{"formula": "Ag(001) slab", "sg": "Fm-3m, cubic", "case": "8.0 Å slab", "xc": "SCC-DFTB (tight binding)", "surface energy [J/m²]": 1.20, "expt.": "Ag (Fm-3m): mean surface energy 1.14 J/m² (crystal-vapour)"}
{"formula": "Sc4AlN5", "sg": "C2/m", "case": "(100) surface, 13.6 Å film", "xc": "DFT-PBE", "work function [eV]": 3.24}
{"formula": "MoNi", "case": "slab cut parallel to the (110) plane, ≈11-Å-thick layer, film plane {100} in the underlying cubic frame, outermost Ni exchanged for Co", "xc": "DFT-PBEsol", "density of states within about 0.2 eV of the Fermi level [states/eV per atom]": 0.907}
{"formula": "Cd2Zn2SeS3", "sg": "Fmm2, orthorhombic", "xc": "DFT-PBEsol", "bulk modulus [GPa]": 66}
{"formula": "PdNiSi2(010) slab", "sg": "Pmn2_1, orthorhombic", "case": "10.7 Å slab", "xc": "DFT-PBE", "work function [eV]": 4.58}
{"formula": "AlCu3", "case": "slab cut parallel to the (111) plane, thickness ≈ 8 Å, Sb substituted for the outermost Al", "xc": "DFT-PBE", "mean distance to the nearest neighbour [Å]": 2.567, "height between the outermost atoms [Å]": 7.675, "distance from a replaced site to the nearest atom of the rest of the film [Å]": 2.714}
{"formula": "fcc Ir", "xc": "revPBE", "density of states within about 0.2 eV of the Fermi level [states/eV per atom]": 0.990, "mean Fermi velocity [10⁵ m/s]": 7.410}
{"formula": "ZnSnO3", "sg": "R32, rhombohedral", "case": "point defect Vac_Sn^{0}, supercell size: 40 atoms", "xc": "DFT-PBEsol", "mean outward shift of the defect site's first shell of neighbours [Å]": 0.163, "largest shift of a host atom [Å]": 0.319}
{"formula": "Ge15Si", "sg": "Pm, monoclinic", "xc": "DFT-PBEsol", "calculated gap between filled and empty levels [eV]": 0.000}
{"formula": "ThGeTe", "sg": "I4/mmm", "xc": "rev-vdW-DF2", "remark": "doubtful", "density of states within about 0.4 eV of the Fermi level [states/eV per atom]": 0.260}
{"formula": "Ga4Se3S", "sg": "Cm, monoclinic", "xc": "GLLB-SC", "electron effective mass [electron masses]": 0.18}
{"formula": "GeSi3", "sg": "C2/m, monoclinic", "xc": "DFT-r2SCAN", "calculated band gap [eV]": 0.72}
{"formula": "Al3InAsSb3", "sg": "R3m", "case": "(11-20) surface, 13.0 Å film", "xc": "HSEsol", "electron affinity [eV]": 4.30}
{"formula": "SiO2", "sg": "P1, triclinic", "case": "point defect Vac_O^{0} (site 1 of 8), supercell size: 24 atoms", "xc": "DFT-PBEsol", "mean outward shift of the defect site's first shell of neighbours [Å]": -0.161, "largest shift of a host atom [Å]": 0.311}
{"formula": "beta-PbO", "xc": "DFT-r2SCAN", "remark": "doubtful: it includes the strain energy of another functional's geometry", "formation energy [eV per atom]": -1.22, "expt.": "formation enthalpy -217.3 kJ/mol (massicot, 298 K)"}
{"formula": "SiGe5N8", "sg": "R-3m, rhombohedral", "xc": "MS2", "calculated band gap [eV]": 2.50}